Computed values

r²SCAN+rVV10 gives orthorhombic Pca2_1 Hf₀.₅Zr₀.₅O₂ with Al and Gd on 6.25% and 6.25% of the cation sites and compensating V_O on 3.12% of the O sites (0 GPa, Hf₁₄Zr₁₄Al₂Gd₂O₆₂ quasirandom supercell, single configuration) a mean atomic charge of O from Bader analysis of -1.38 e.